Calculated properties

HfO2:Mg (Pca2₁, 3.12% cation-site substitution, 1.56% of O sites vacant for charge balance) ((111) layer under equibiaxial strain of +3%, one Hf31MgO63 special quasi-random cell, domain-wall-free switching with interchange of spacer and polar sublayers) was studied in LDA (remark: the same calculation in r2SCAN+rVV10 missed its lab check; another path to the same state is lower; real films switch at far lower fields), where its intrinsic coercive field from the path's steepest slope (forward) equals 16.2 MV/cm and its intrinsic coercive field from the path's steepest slope (backward) equals 13.9 MV/cm.
A Zn atom (bonded to 4 O; to 5 O without the defect; 3.66 Å from the defect) at an O vacancy (charge 0; the missing O was bonded to 1 In, 1 Ga and 1 Zn; nearest metals Ga at 1.5 Å, In at 1.9 Å, Zn at 3.0 Å, Zn at 3.4 Å and Zn at 3.7 Å) in amorphous InGaZnO4 of low density (5.24 g/cm³) was studied in LAK on r²SCAN geometries (remark: such values missed their lab check; a learned potential made the glass), where its quadrupole coupling C_Q of ⁶⁷Zn equals -20.8 MHz.
An O atom (bonded to H and C, and to Hf of the surface; donating an H bond to F) of intact adsorbed MeOH on fluorinated monoclinic HfO2(-111), with 18.3 F per nm² (coverage 0.76 per nm²) was studied in HSE06 ΔSCF on r²SCAN+rVV10 geometries (remark: not checked against measurements; the surface is metastable, as it has a lower form; a bond of the surface opens), where its core-level O 1s binding-energy shift (relative to O bonded to H and C in gaseous MeOH) equals 1.02 eV.
an O vacancy in amorphous Ga-Zn oxide (Ga:Zn = 1:2) (156-atom sample no. 6) was studied in HSE06 (relaxed in HSE06) + transition-state theory with r²SCAN prefactors (remark: a learned potential made the glass; not checked against measurements), where its activation energy of the defect's diffusivity (charge +2, 100 to 400 °C) equals 1.09 eV and its log10 of the diffusivity's Arrhenius prefactor in cm²/s (charge +2, 100 to 400 °C) equals -1.5.